First-principles data

Task: estimate the SevenNet-0 (machine-learned potential) result for orthorhombic Sc2HfSe4 in Cmmm.
Answer: K0 57 GPa

Task: estimate the PBEsol result for tetragonal Cu2FeBr4 in I-42m.
Answer: K0 23 GPa

Task: estimate the PET-OMAD-S (machine-learned potential) result for Ti2ZrN3 in I4/mmm.
Answer: K0 249 GPa

Q: What does PBEsol give for trigonal Ga3Al3P2Sb4 in P3m1?
A: The K0 is 59 GPa.

Task: estimate the PBEsol result for CrFe4Ni in F-43m (remark: doubtful).
Answer: K0 192 GPa

Q: What does SevenNet-l3i5 (machine-learned potential) give for Ba5SrTe2Se4 in C2/m?
A: The K0 is 32 GPa.

Task: estimate the PBEsol result for tetragonal YPdRhGe2 in I-4m2.
Answer: K0 136 GPa

Q: What does PET-OMAD-S (machine-learned potential) give for Hf4AlC2Se in P-6m2?
A: The K0 is 142 GPa.

Q: What does LDA give for tetragonal BAl2PAs2 in I-4m2?
A: The K0 is 97 GPa.

Q: What does r2SCAN give for HfPdCuIn in F-43m?
A: The K0 is 152 GPa.

Task: estimate the HSE06 result for tetragonal MoSn2 in I4/mcm.
Answer: K0 135 GPa

Task: estimate the EAM (force field) result for MgAuPd2 in P4/mmm.
Answer: K0 136 GPa

Q: What does PBEsol give for hexagonal FeNi5 in P-6m2?
A: The K0 is 218 GPa.

Q: What does HSE06 give for CaZnGe in P4/nmm?
A: The K0 is 55 GPa.

Q: What does GFN1-xTB (tight binding) give for In5GaP5Bi in Pmm2?
A: The K0 is 62 GPa.

Q: What does PET-OMat-S (machine-learned potential) give for tetragonal BeCd4Te5 in I-4?
A: The K0 is 38 GPa.

Q: What does MACE-MPA-0 (machine-learned potential) give for monoclinic Ti2Sn2O7 in C2/m?
A: The K0 is 41 GPa.

Task: estimate the PBEsol result for hexagonal Mg3Y3ZnSi2 in P-62m.
Answer: K0 72 GPa

Q: What does PET-MAD-S 1.6 (machine-learned potential) give for Na4GaCl5 in C2/m?
A: The K0 is 25 GPa.

Q: What does PET-MAD-S 1.6 (machine-learned potential) give for Sc4Au4Cu3Ag in I4mm?
A: The K0 is 109 GPa.

Task: estimate the PBEsol result for hexagonal KAs4O6Br in P6/mmm.
Answer: K0 39 GPa

Task: estimate the PET-OMAD-S (machine-learned potential) result for orthorhombic TaNb2Au6In3 in Cmmm.
Answer: K0 119 GPa

Task: estimate the PET-OMAD-S (machine-learned potential) result for triclinic SrAs2Se2S2 in P1.
Answer: K0 22 GPa

Task: estimate the MACE-MPA-0 (machine-learned potential) result for monoclinic MgPb2SnSeS3 in Pm.
Answer: K0 41 GPa